formula; space group; case; method; remark; highest zone-center phonon frequency [cm-1]
Hf2ZrInC; P4/mmm; on the lattice of Hf2TiInC; PBEsol; without LO-TO splitting; 812
HfTaNb2N4; P4mm; -; PET-OMat-S (machine-learned potential); without LO-TO splitting; 578
AuBiOSe; P4/nmm; -; r2SCAN+D3(BJ); without LO-TO splitting; 412
MgPdO3; R-3; -; PBEsol; without LO-TO splitting; 647
Sr2AgO4; I4/mmm; -; HISS; without LO-TO splitting; 668
GeO; P213; -; r2SCAN; without LO-TO splitting; 468
ScPtRhIn; F-43m; -; PBEsol; without LO-TO splitting; 229
ZnMoN2; P63/mmc; (10-10) biaxial strain, ε = -0.75%; PBEsol; without LO-TO splitting; 733
PbHg3ZnS5; R3m; constrained to the CdHg3ZnS5 lattice; MACE-MPA-0 (machine-learned potential); without LO-TO splitting; 319
SrMgAgSn2; I-4m2; -1.5% [001] uniaxial strain; PBEsol; without LO-TO splitting; 241
TiV2Cu; F-43m; -; PBEsol; without LO-TO splitting; 257
Ag2ZnSnSe3S; Cm; -; r2SCAN; without LO-TO splitting; 312
Hf3As4; I-43d; -; PBEsol; without LO-TO splitting; 220
CsRb3K2As2; P3m1; +2% uniaxial strain along [0001]; r2SCAN; without LO-TO splitting; 129
VGa2F4; I4/mmm; -; r2SCAN; without LO-TO splitting; 570
Ti3Ag2NiGaAl2; Amm2; -; PBEsol; without LO-TO splitting; 318
TiBiSe2; P-6m2; -; HSE06; without LO-TO splitting; 343
CuSnSb; P3m1; -; HSE06; "doubtful: it relaxed to a cell whose proportions differ from the given one's by over 8%; without LO-TO splitting"; 186
BaRuAsO6; P312; -; PBEsol; "not the ground state; without LO-TO splitting"; 685
MgPt2In; I4/mmm; (001) biaxial strain, ε = +3%; SevenNet-l3i5 (machine-learned potential); without LO-TO splitting; 244
Rb2TeO4; I4/mmm; -; r2SCAN+D3(BJ); without LO-TO splitting; 733
D022 TaPd3; -; +3.6% strain along [100], no Poisson relaxation; PET-MAD-S 1.6 (machine-learned potential); without LO-TO splitting; 193
Sr2CoAuO; P4/mmm; -; r2SCAN; without LO-TO splitting; 650
SrScAgS3; Cmcm; -; r2SCAN; without LO-TO splitting; 316